Simulation summary

1. hydroxylated anatase TiO2(001), with 4.7 terminal OH per nm², Xe atom (bonded to 2 F) of intact adsorbed XeF2, coverage 0.78 per nm²: r²SCAN+rVV10 (remark: the real surface's full reconstruction is left out; at best metastable, as a reacted form is lower) shortest bond length Xe-F 2.01 Å, longest bond length Xe-F 2.02 Å, height above the adsorbate-free surface's top heavy atom 1.5 Å